First-principles data

formula, system, method, remark, result
rock salt Ga0.75Sc0.25N with B on 2.08% of the cation sites, "stress-free, one quasi-random Ga35Sc12BN48 cell", r2SCAN meta-GGA, not checked against measurements, a lattice parameter 4.303 angstrom
nonpolar layered hexagonal AlN with its layers kept flat and 25% of its cation sites taken by Sc in unbroken chains along c, fully relaxed Al36Sc12N48 supercell, DFT (PBEsol), -, a lattice parameter 3.391 angstrom; lattice constant c 4.275 angstrom
wurtzite Al0.83Sc0.17N with La on 16.7% of the cation sites, "stress-free, one quasi-random Al32Sc8La8N48 cell", HSE06 hybrid DFT, not checked against measurements, a lattice parameter 3.332 angstrom; lattice constant c 5.192 angstrom
"zinc-blende-type AlN alloyed with Mg and Ti at cation fractions of 12.5% and 12.5%, respectively", "fully relaxed, single Al36Mg6Ti6N48 SQS", DFT-LDA, not checked against measurements, a lattice parameter 4.404 angstrom